Simulation summary

1. FeEuTeO<sub>6</sub> (P-31c): r2SCAN+U 1D u<sub>rms</sub>(Eu) at 0 K 0.033 Å, 1D u<sub>rms</sub>(Fe) at 0 K 0.039 Å, 1D u<sub>rms</sub>(Te) at 0 K 0.029 Å, 1D u<sub>rms</sub>(O) at 0 K 0.056 Å
2. MnCN2 (R-3m): r2SCAN 1D u<sub>rms</sub>(Mn) at 0 K 0.045 Å, 1D u<sub>rms</sub>(C) at 0 K 0.057 Å, 1D u<sub>rms</sub>(N) at 0 K 0.062 Å
3. ordered Ba<sub>0.5</sub>Sr<sub>0.5</sub>MgSi (P4mm): r2SCAN 1D u<sub>rms</sub>(Ba) at 0 K 0.040 Å, 1D u<sub>rms</sub>(Sr) at 0 K 0.048 Å, 1D u<sub>rms</sub>(Mg) at 0 K 0.059 Å, 1D u<sub>rms</sub>(Si) at 0 K 0.056 Å
4. Co2B (I4/mcm): r2SCAN 1D u<sub>rms</sub>(Co) at 0 K 0.037 Å, 1D u<sub>rms</sub>(B) at 0 K 0.061 Å
5. Cu<sub>7</sub>Ag intermetallic (I4/mmm): r2SCAN 1D u<sub>rms</sub>(Cu) at 0 K 0.043 Å, 1D u<sub>rms</sub>(Ag) at 0 K 0.036 Å
6. RbCuF3 (I4/mcm): r2SCAN 1D u<sub>rms</sub>(Rb) at 0 K 0.047 Å, 1D u<sub>rms</sub>(Cu) at 0 K 0.043 Å, 1D u<sub>rms</sub>(F) at 0 K 0.066 Å
7. rubidium hexachlorostannate (Rb<sub>2</sub>SnCl<sub>6</sub>) (Fm-3m): r2SCAN+rVV10 1D u<sub>rms</sub>(Rb) at 0 K 0.059 Å, 1D u<sub>rms</sub>(Sn) at 0 K 0.041 Å, 1D u<sub>rms</sub>(Cl) at 0 K 0.066 Å
8. corundum-type In2O3 (R-3c): r2SCAN 1D u<sub>rms</sub>(In) at 0 K 0.032 Å, 1D u<sub>rms</sub>(O) at 0 K 0.054 Å